{"compound": "Mn6SiSnC2", "space_group": "P4/mmm", "system": "same cell size and shape as Mn6GaSnC2", "method": "PBEsol", "average nearest-neighbour interatomic distance [angstrom]": 2.053, "Si-site bond length averaged over the 12 nearest neighbours [angstrom]": 2.647}